DFT results

Task: estimate the ωB97X-D3(BJ) result for gaseous SbH2Cl⁺ (doublet, rearranged, cation of: chlorodihydridoantimony).
Answer: Hirshfeld charge on the Sb atom 0.61 e, least positive Hirshfeld charge on one H atom -0.01 e, most positive Hirshfeld charge on one H atom 0.20 e, Hirshfeld charge on the Cl atom 0.20 e, Hirshfeld spin population on the Sb atom 0.94 and lowest Hirshfeld spin population on one H atom 0.00

Q: What does ωB97X-D3(BJ) give for gaseous SbMe2 (name: dimethylantimony)?
A: The Hirshfeld charge on the Sb atom is 0.20 e, the Hirshfeld charge on each methyl ligand is -0.10 e, the Hirshfeld spin population on the Sb atom is 0.89 and the Hirshfeld spin population on each methyl ligand is 0.06.

Q: What does ωB97X-D3(BJ) give for gaseous SbH2(SH)⁺ (doublet, cation of: dihydrido(sulfanyl)antimony)?
A: The Hirshfeld charge on the Sb atom is 0.65 e, the Hirshfeld charge on each lone H on the central Sb is 0.05 e, the Hirshfeld charge on the sulfanyl ligand is 0.25 e, the Hirshfeld spin population on the Sb atom is 0.54, the Hirshfeld spin population on each lone H on the central Sb is 0.06 and the Hirshfeld spin population on the sulfanyl ligand is 0.32.

Q: What does ωB97X-D3(BJ) give for gaseous Sb(vinyl)Cl2 (name: dichloro(vinyl)antimony)?
A: The Hirshfeld charge on the Sb atom is 0.45 e, the Hirshfeld charge on the vinyl ligand is -0.07 e and the Hirshfeld charge on each Cl atom is -0.19 e.

Q: What does ωB97X-D3(BJ) give for gaseous SbH2(SMe)⁺ (doublet, cation of: dihydrido(methanethiolato)antimony)?
A: The Hirshfeld charge on the Sb atom is 0.50 e, the Hirshfeld charge on each lone H on the central Sb is 0.01 e, the Hirshfeld charge on the methanethiolato ligand is 0.48 e, the Hirshfeld spin population on the Sb atom is 0.16, the Hirshfeld spin population on each lone H on the central Sb is 0.03 and the Hirshfeld spin population on the methanethiolato ligand is 0.77.

Task: estimate the ωB97X-D3(BJ) result for gaseous Sb(SiH3)3⁺ (doublet, cation of: tris(silyl)antimony).
Answer: Hirshfeld charge on the Sb atom 0.27 e, Hirshfeld charge on each silyl ligand 0.25 e, Hirshfeld spin population on the Sb atom 0.78 and Hirshfeld spin population on each silyl ligand 0.07

Q: What does ωB97X-D3(BJ) give for gaseous Sb(iPr)Cl2⁺ (doublet, cation of: dichloro(isopropyl)antimony)?
A: The Hirshfeld charge on the Sb atom is 0.66 e, the Hirshfeld charge on the isopropyl ligand is 0.41 e, the Hirshfeld charge on each Cl atom is -0.04 e, the Hirshfeld spin population on the Sb atom is 0.40, the Hirshfeld spin population on the isopropyl ligand is 0.48 and the Hirshfeld spin population on each Cl atom is 0.06.

Q: What does ωB97X-D3(BJ) give for gaseous SbO2 (name: antimony dioxide)?
A: The Hirshfeld charge on the Sb atom is 0.64 e, the least positive Hirshfeld charge on one O atom is -0.43 e, the most positive Hirshfeld charge on one O atom is -0.21 e, the Hirshfeld spin population on the Sb atom is 0.04, the lowest Hirshfeld spin population on one O atom is 0.04 and the highest Hirshfeld spin population on one O atom is 0.92.